First-principles data

Al6Ni5Pt in Cmmm, orthorhombic, neutral Ni-site vacancy (site 2 of 3), 36-site supercell, all Δμ = 0 relative to the elemental phases; r2SCAN+rVV10; defect formation energy 1.14 eV
Ga8AsSb7 in Amm2, neutral As interstitial, 32-atom cell, from the pure elements; MACE-MPA-0 (machine-learned potential); defect formation energy 1.92 eV
Mo8V in I4/mmm, tetragonal, neutral antisite vanadium on the Mo sublattice (next to 8 Mo), 27-atom cell, Mo-rich growth conditions; DFT (r2SCAN); defect formation energy 0.03 eV
Cr8Co in I4/mmm, neutral Cr vacancy (next to 2 Co and 6 Cr), 27-atom cell, Co-rich; DFT-PBEsol; defect formation energy 2.35 eV
Cu2Ag5 in C2/m, monoclinic, neutral Cu-site vacancy, 35-atom cell, Cu-rich growth conditions; DFT-PBEsol; defect formation energy 0.63 eV
Sn2TiZr2Se10 in P3m1, trigonal, neutral antisite Sn on the Zr sublattice (site 1 of 2), 45-site supercell, all Δμ = 0 relative to the elemental phases; r2SCAN+rVV10+SOC (remark: doubtful: it includes the strain energy of another functional's geometry); defect formation energy 3.97 eV
PdBaP in P-6m2, hexagonal, neutral Ba-site vacancy, 24-site supercell, all Δμ = 0 relative to the elemental phases; MACE-MPA-0 (machine-learned potential); defect formation energy 3.50 eV
SnHfCd4O8 in P2/m, monoclinic, neutral O-site vacancy (next to 4 Cd and 1 Sn), 28-site supercell, all Δμ = 0 relative to the elemental phases; DFT (r2SCAN); defect formation energy 3.95 eV